DFT results

formula	case	functional	remark	result
rutile TiO₂ with 4 P_Ti + 1 V_Ti per 12 f.u.	lowest in energy of the arrangements tried, cell shape and volume relaxed, space group C2	GGA-PBEsol	not checked against measurements; the rutile cell is partly reconstructed	lowest zone-centre optical mode frequency (35-atom cell, LO–TO splitting neglected) 74 cm-1; maximum optical phonon frequency at Γ (35-atom cell, LO–TO splitting neglected) 1151 cm-1
perovskite BaZrO3 with 2 interstitial H and 1 Ba vacancy in 8 formula units	lowest arrangement found, stress-free, space group Pmm2	GGA-PBEsol	not checked against measurements	lowest zone-centre optical mode frequency (41-atom cell, LO–TO splitting neglected) 61 cm-1; maximum optical phonon frequency at Γ (41-atom cell, LO–TO splitting neglected) 3601 cm-1